formula  space group  case  functional  result
Pb4CdS3Se2  I4mm  (100) surface, 8.4 Å film  DFT (LDA)  theoretical band gap 1.17 eV
orthorhombic GaLaOSe₂  Pca2₁  -  DD-RSH-CAM+SOC  theoretical widest gap near the Fermi level 2.819 eV; theoretical gap between filled and empty levels 2.819 eV
orthorhombic SnNb₅ (100) surface  Cmmm  9.2 Å film  DFT-r2SCAN  mean distance to the nearest neighbour 2.805 Å; distance between the film's outermost nuclei 7.092 Å; shortest distance between two atoms 2.761 Å
rhombohedral Sc₇BCl₁₂  R3̄  Hf_Sc center (next to 6 Cl), 1 in 14  DFT-r2SCAN  substitution energy 2.12 eV